Calculated properties

1. the reaction (CH3)2NNH2* → CH3N(CH2)NH2* + H* on Ru(0001) precovered with 3.1 Me-amd per nm², 1.59 nm² cell, Me-amd: N,N'-dimethylacetamidinate: rev-vdW-DF2 (remark: this method missed its lab check on clean surfaces' barriers; any barrier to entering the layer is left out) ETS − E(gas-phase reactant) 0.21 eV